[optB88-vdW//r2SCAN+rVV10] clean TiN(100), tricarbonyl(trimethylenemethane)ruthenium adsorbed on a full inhibitor layer of 1,2-ethanedithiol (bound by ethanedithiol → C2H5S2* + ½ H2; 3.4 per nm²), A = 1.78 nm² per cell (remark: not checked against measurements; its electronic state is in doubt; the reference layer relaxed to a lower form): ΔE_ads for the molecularly adsorbed state (negative = stable) = -0.59 eV
[rev-vdW-DF2//r2SCAN+rVV10] bare W(110), Mo(CO)6 adsorbed on a full inhibitor layer of aniline (bound by aniline → C6H6N* + ½ H2; 2.7 per nm²), less one molecule per cell,, 1.48 nm² cell (remark: not checked against measurements): ΔE_ads for the molecularly adsorbed state (negative = stable) = -0.47 eV
[ωB97M-V//r2SCAN+rVV10] amorphous HfO2 with 6.7 OH per nm², HfI4 adsorbed on a full inhibitor layer of acetic acid (bound by AcOH + OH* → C2H3O2* + H2O; 6.7 per nm²), less one molecule per cell,, 1.19 nm² cell (remark: not checked against measurements; includes a rearrangement of the surface; one patch of a glass that a learned potential made): ΔE_ads for the molecularly adsorbed state (negative = stable) = -1.97 eV
[ωB97M-V//r2SCAN+rVV10] amorphous SiO2 with 4.1 OH per nm², MoO2Cl2 adsorbed on a full inhibitor layer of benzoic acid (bound by PhCOOH + OH* → C7H5O2* + H2O; 3.4 per nm²), 1.45 nm² cell (remark: not checked against measurements; one patch of a glass that a learned potential made; the slab has a lower form): ΔE_ads for the molecularly adsorbed state (negative = stable) = -0.53 eV
[r2SCAN+rVV10] bare Ru(0001), tris(acetylacetonato)ruthenium adsorbed, 1.57 nm² cell (remark: crowded by its periodic images; the adsorbed molecule has a nearly broken bond): ΔE_ads for the molecularly adsorbed state (negative = stable) = -4.89 eV
[r2SCAN+rVV10] bare Cu(111), HfCl4 adsorbed on a full inhibitor layer of octylphosphonic acid (bound by OctPO3H2 → PC8H18O3* + ½ H2; 5.4 per nm²), 1.48 nm² cell (remark: not checked against measurements): ΔE_ads for the molecularly adsorbed state (negative = stable) = -0.34 eV